Mg2SnZn3S3Se3 (P31m) by PET-OMat-S (machine-learned potential) (remark: doubtful: the cell and its end members may not have kept one structure) -> ΔH_mix relative to MgZnSSe (P3m1) and SnZnSSe (P3m1) 50.20 meV atom⁻¹